Calculated properties

* InGaP₂(001) with a CuAl₂ overlayer: r2SCAN with HSE06 band edges (remark: this method failed its lab check) electron barrier height 0.64 eV, hole barrier height 1.09 eV